{"formula": "rhombohedral CrMoSi3C5", "sg": "R3m", "xc": "HSE12s", "density of states within about 0.2 eV of the Fermi level [states/eV per atom]": 0.102, "spin polarisation near the Fermi level [%]": 18.29, "largest spin moment on one atom [μB]": 2.299}
{"formula": "tetragonal KNaHgTe2", "sg": "I-4m2", "xc": "LDA", "formation energy [eV per atom]": -0.68}
{"formula": "trigonal SnSi6C", "sg": "P3m1", "case": "10 GPa", "xc": "r²SCAN", "remark": "without LO-TO splitting", "highest zone-center phonon frequency [cm⁻¹]": 636}
{"formula": "Li3PS4", "sg": "P-43m", "xc": "r²SCAN", "volume [Å³ per atom]": 19.6}
{"formula": "monoclinic ScGe2SbTe5", "sg": "Cm", "xc": "PBEsol", "lowest optical phonon at the zone centre (negative if imaginary) [cm⁻¹]": 11.49}
{"formula": "beta-PbO", "sg": "Pbcm", "case": "-1% biaxial strain in the (100) plane", "xc": "LDA", "lowest optical phonon at the zone centre (negative if imaginary) [cm⁻¹]": 58.55}
{"formula": "Y5AlSb6", "sg": "R3", "case": "on the lattice of In5AlSb6", "xc": "HSE06", "computed smallest direct gap [eV]": 1.608}
{"formula": "cubic TiAg3Se4", "sg": "P-43m", "xc": "mBEEF", "formation energy [eV per atom]": -0.51}
{"formula": "ZrAlB4", "sg": "Pmma", "case": "2 + 2 superlattice", "xc": "HSE06", "elastic Debye temperature [K]": 914.5}
{"formula": "TiIn3", "sg": "I4/mmm", "xc": "PBEsol+DMFT", "largest lasting moment of a d shell in the paramagnet [μB]": 0.255, "largest instantaneous moment of a d shell [μB]": 1.723, "mass enhancement of the quasiparticles": 1.231}
{"formula": "cubic IrRhZnAl", "sg": "F-43m", "xc": "OFR2", "volume [Å³ per atom]": 13.3}
{"formula": "tetragonal ScHfPtZn", "sg": "P4mm", "xc": "MN15-L", "computed band gap [eV]": 0.00}
{"formula": "rhombohedral Na4HgSb2", "sg": "R-3m", "xc": "DD-r²SCANH", "computed band gap [eV]": 1.59}
{"formula": "α-SrSiO3", "case": "+1.6% biaxial strain parallel to (100)", "xc": "r²SCAN+SOC", "computed band gap [eV]": 5.21}
{"formula": "NbMo2", "sg": "P4/mmm", "xc": "PET-OMat-S (machine-learned potential)", "bulk modulus [GPa]": 225}
{"formula": "HfSiO4", "sg": "I41/amd", "case": "+1.5% uniaxial strain along [001]", "xc": "r²SCAN+rVV10", "energy relative to the unstrained cell [meV/atom]": 2.964, "uniaxial stress, positive in tension [GPa]": 5.839}